At the r²SCAN+rVV10 level, an F atom (bonded to Ir of the surface; one of 2 alike) of reacted NF3 (split into FN (on Ir) and 2 × F (on Ir)) on pristine Ir(111) (coverage 0.98 per nm²) (remark: other products may be lower) shows a F(adsorbate)-Ir(surface) bond distance of 1.95 Å and a height relative to the topmost heavy atom of the surface before adsorption of 2.0 Å.